| Formula | Space group | Theory | Density of states effective mass for electrons [m_e] | Electron effective density of states (Nc) at room temperature [cm^-3] | Splitting between the lowest and second-lowest conduction bands [eV] | mh* [m_e] | Hole density-of-states effective mass [m_e] | NV (300 K) [cm^-3] |
|---|---|---|---|---|---|---|---|---|
| rhombohedral Na4AgAt5 | R-3m, No. 166 | r2SCAN+rVV10 | 0.20 | 2.3e+18 | 1.03 | 1.9 | 3.9 | 1.9e+20 |